First-principles data

Compound  Space group  Case  Theory  Remark  Result
Ga$_3$AsSb$_2$  Pmm2  neutral V$_{As}$ center, 24-atom supercell, referenced to the pure elements  PET-OMat-S (machine-learned potential)  doubtful: a label or description may not fit the structure that was computed  formation enthalpy 2.54 eV
Ca3In2As4  C2/m  -  PET-OMat-S (machine-learned potential)  -  Debye temperature from elastic constants 242.4 K